With LAK on r²SCAN geometries, we obtain for an H atom (neighbours Ga at 1.64 Å (which has 3 O), Zn at 1.86 Å (3 O); nearest O at 2.52 and 2.71 Å) at an O vacancy holding one H (charge +1; as H on metal; the missing O was bonded to 1 Ga and 3 Zn; nearest metals Ga at 1.8 Å, Zn at 2.1 Å, Zn at 2.3 Å, Zn at 2.8 Å and Zn at 2.9 Å) in a-InGaZnO₄ model prepared by cooling at 270 K/ps (remark: such values missed their lab check, which had only other elements; a learned potential made the glass) an electric quadrupole coupling constant C_Q of the ²H nucleus of 0.062 MHz and a η (EFG) of 0.42.